{"formula": "α-GaN", "case": "In_Ga-Vac_Ga complex, charge -1, spin 1, about Cs symmetry", "xc": "DD-PBE0 on HSE06 geometries", "total gallium spin population [electrons]": -0.02, "total indium spin population [electrons]": 0.00, "total nitrogen spin population [electrons]": 2.02}
{"formula": "β-Ga2O3", "sg": "C2/m", "case": "Hf on Ga's site next to a vacancy of Ga, charge 0, spin 1, on the Ga site with 4 O at a mean 1.84 Å and the Ga site with 4 O at a mean 1.84 Å, about C2h symmetry", "xc": "HSE06 hybrid DFT", "total gallium spin population [electrons]": -0.03, "total hafnium spin population [electrons]": 0.00, "total oxygen spin population [electrons]": 2.03}